DFT results

## CuPtTi [P4/nmm]
PET-MAD-S 1.6 (machine-learned potential) results
shear modulus (VRH average): 42.50 GPa
E$_{Hill}$: 116.3 GPa
elastic modulus C$_{11}$: 163.6 GPa
elastic modulus C$_{12}$: 152.5 GPa
elastic modulus C$_{13}$: 111.2 GPa
elastic modulus C$_{33}$: 256.4 GPa

## Cd2Zn3Te5 [I-4m2]
PET-OMat-S (machine-learned potential) results
shear modulus (VRH average): 18.12 GPa
E$_{Hill}$: 47.10 GPa
elastic modulus C$_{11}$: 67.18 GPa
elastic modulus C$_{12}$: 18.04 GPa
elastic modulus C$_{13}$: 31.84 GPa
elastic modulus C$_{33}$: 55.20 GPa

## Ca$_{2}$ScTaO$_{6}$ [P4/mmm]
MACE-MPA-0 (machine-learned potential) results
shear modulus (VRH average): 84.91 GPa
E$_{Hill}$: 215.9 GPa
elastic modulus C$_{11}$: 259.3 GPa
elastic modulus C$_{12}$: 125.1 GPa
elastic modulus C$_{13}$: 81.10 GPa
elastic modulus C$_{33}$: 321.7 GPa

## Pb6S2Se3Te [P2/m]
GGA-PBEsol results
shear modulus (VRH average): 29.97 GPa
E$_{Hill}$: 75.78 GPa
ν$_{H}$: 0.264
isotropic aggregate V$_{P}$: 3.380 km s⁻¹
transverse elastic wave velocity in the polycrystal: 1.913 km s⁻¹
Debye characteristic temperature from elastic data: 208.0 K

## NiRhSr [Imma]
PET-OMat-S (machine-learned potential) results
shear modulus (VRH average): 40.77 GPa
E$_{Hill}$: 106.2 GPa
ν$_{H}$: 0.302
isotropic aggregate V$_{P}$: 4.349 km s⁻¹
transverse elastic wave velocity in the polycrystal: 2.317 km s⁻¹
Debye characteristic temperature from elastic data: 293.2 K

## PdNiAgSn [I-4m2]
SevenNet-0 (machine-learned potential) results
remark: doubtful: it relaxed to a cell whose proportions differ from the given one's by over 8%
shear modulus (VRH average): 12.48 GPa
E$_{Hill}$: 36.19 GPa
elastic modulus C$_{11}$: 131.3 GPa
elastic modulus C$_{12}$: 105.7 GPa
elastic modulus C$_{13}$: 121.5 GPa
elastic modulus C$_{33}$: 137.3 GPa

## MgAg2GeS4 [I-42m]
PET-OMAD-S (machine-learned potential) results
shear modulus (VRH average): 17.45 GPa
E$_{Hill}$: 47.93 GPa
elastic modulus C$_{11}$: 76.40 GPa
elastic modulus C$_{12}$: 55.63 GPa
elastic modulus C$_{13}$: 55.96 GPa
elastic modulus C$_{33}$: 80.03 GPa

## Ca$_{3}$STe$_{2}$ [I4/mmm]
PET-MAD-S 1.6 (machine-learned potential) results
shear modulus (VRH average): 29.70 GPa
E$_{Hill}$: 72.31 GPa
elastic modulus C$_{11}$: 79.77 GPa
elastic modulus C$_{12}$: 30.11 GPa
elastic modulus C$_{13}$: 16.76 GPa
elastic modulus C$_{33}$: 97.17 GPa

## Pt$_{5}$CoMo$_{2}$ [Amm2]
EAM (force field) results
shear modulus (VRH average): 49.84 GPa
E$_{Hill}$: 139.0 GPa
largest normal-mode wavenumber at the simulation cell's Brillouin-zone center: 205.3 1/cm
mixing enthalpy with respect to P63/mmc MoCo$_{3}$ and P63/mmc MoPt$_{3}$: -39.63 meV atom⁻¹
ν$_{H}$: 0.394
isotropic aggregate V$_{P}$: 4.088 km s⁻¹

## BiAuLaNa [F-43m]
GGA-PBEsol results
shear modulus (VRH average): 19.26 GPa
E$_{Hill}$: 51.31 GPa
elastic modulus C$_{11}$: 81.22 GPa
elastic modulus C$_{12}$: 35.84 GPa
elastic modulus C$_{44}$: 17.26 GPa

## CuAgCdGeS2Te2 [P1]
GGA-PBEsol results
shear modulus (VRH average): 19.64 GPa
E$_{Hill}$: 52.97 GPa
largest normal-mode wavenumber at the simulation cell's Brillouin-zone center: 337.0 1/cm
mixing enthalpy with respect to C2 Cu$_{2}$CdGeS$_{2}$Te$_{2}$ and C2 Ag$_{2}$CdGeS$_{2}$Te$_{2}$: -0.731 meV atom⁻¹
ν$_{H}$: 0.348
isotropic aggregate V$_{P}$: 3.856 km s⁻¹

## Ba$_{2}$Li$_{2}$SbAs [P-6m2]
PET-OMat-S+D3(BJ) (machine-learned potential) results
shear modulus (VRH average): 26.19 GPa
E$_{Hill}$: 62.88 GPa
elastic modulus C$_{11}$: 74.17 GPa
elastic modulus C$_{12}$: 14.99 GPa
elastic modulus C$_{13}$: 22.87 GPa
elastic modulus C$_{33}$: 48.61 GPa